DFT results

At the LAK + defect scattering theory level, W on Si's site in RhSi (Pnma) (remark: not checked against measurements; only the initial slope, as a whole at.% may add far less; may not be converged with the cell's size) shows a residual resistivity in the dilute limit (averaged over directions) of 162 μΩ cm per at.%.